DFT results

When the Ru2Si–CdSe(10-10) interface is calculated with r²SCAN, the interfacial energy per unit area (γ_int) is 1.36 J m⁻².

We ran r²SCAN on the Ta2Si–Si(111) interface and found that its interfacial energy per unit area (γ_int) is 1.48 J m⁻².

When the Eu–InAlP2(110) interface is calculated with r²SCAN, the interfacial energy per unit area (γ_int) is -2.08 J m⁻².

When Gd3Si5 on CdSe(0001) is calculated with r²SCAN, the interfacial energy per unit area (γ_int) is -1.18 J m⁻².